Computed values

- surface reaction CH3N_ads → CH3_ads + N_ads on Al3Sc(111), Al/Sc termination: r²SCAN+rVV10//rev-vdW-DF2 (remark: not checked against measurements) reaction energy with each species adsorbed separately 0.25 eV
- organosilicate glass (SiCOH) with one methyl group to each Si (modelled as Si22C22O33H66), reaction Si-CH3 + H2O → Si-OH + CH4 of one molecule with one Si-CH3 bond, at one 1.84 Å bond picked as typical, with the attacked Si bonded to 3 O and 1 C, and the leaving C to 3 H and 1 Si at angles of 109°, 111° and 113° to the bond: r²SCAN+rVV10 (remark: barely checked against measurements; the glass is a bond-switching model; probably about 0.2 eV too low, to judge by coupled cluster on molecules) ΔE‡ (relative to the separated gas molecule and glass) 1.83 eV, ΔE‡ relative to the molecule's lowest minimum beside the bond 1.97 eV
- Ru(0001)/N/Ru(0001) sandwich (hcp Ru, 7 N atoms per nm²), listed from the bottom up, close-packed rows parallel: DFT (r2SCAN) (remark: this method missed its lab check; an idealized interface) minimum work of separation 3.14 J/m²
- H/Si0.5Ge0.5(100)-(2×1) (two H per dimer, one on each atom), reaction Ge-H* + SiHCl3 → Ge-Cl* + SiH2Cl2, 1.22 nm² cell, gas at 10 Pa: transition-state theory on rev-vdW-DF2//r²SCAN+rVV10 (remark: this method missed its lab check on sticking probabilities; one random arrangement of the alloy) activation energy of the reaction from the adsorbed state, from the local Arrhenius slope at 250 °C 1.23 eV, log10 of the first-order rate constant for reaction of the adsorbed species, in s⁻¹, at 250 °C 0.5, log k_b (base 10, backward reaction, s⁻¹) at 250 °C 1.8, log10 of the reactive sticking coefficient at 250 °C -13.5
- excess Bi atom in non-crystalline Al2O3, charge +3, Fermi level at mid-gap, mean over cells' lowest sites: HSE06 on r²SCAN geometries (remark: not checked against measurements; a learned potential made the glass; the glass settled further in some cells) solution energy relative to a free Bi atom 0.67 eV
- C40 molybdenum disilicide, Mg_{i} center: DFT (r2SCAN) (remark: a lower state may be missing) number of unpaired electrons in the +2 charge state 0.0, number of unpaired electrons in the +1 charge state 1
- N dopant at the O site of amorphous Ga-Zn-O with cation ratio Ga:Zn = 5:1, at an O site originally bonded to Ga at 1.81 Å, Ga at 1.84 Å, Zn at 2.08 Å: HISS (remark: a learned potential made the glass; not checked against measurements, and a related check on crystals missed; a single hole may be bound too weakly; one site in one model) (+1/0) level's depth below the conduction band minimum 2.39 eV, (0/-1) level's depth below the conduction band minimum 1.79 eV, (+1/0) level relative to the valence band maximum 1.94 eV, (0/-1) level relative to the valence band maximum 2.54 eV
- reactant complex of the gas-phase ligand exchange Ni(acac)2 + BH3 → NiH(acac) + BH2OC(CH3)(CHC(CH3)(O)), triplet; acac: acetylacetonate: ωB97X-D3(BJ) distance between the Ni and O atoms whose bond is broken in the reaction 2.02 angstrom, Mayer bond order (MBO) of the Ni–O bond cleaved during the reaction 0.78, distance between the B and H atoms whose bond is broken in the reaction 1.26 angstrom, Mayer bond order (MBO) of the B–H bond cleaved during the reaction 0.72, nickel–hydrogen distance for the bond that the reaction forms 1.80 angstrom, Ni-H MBO (bond formed on reaction) 0.29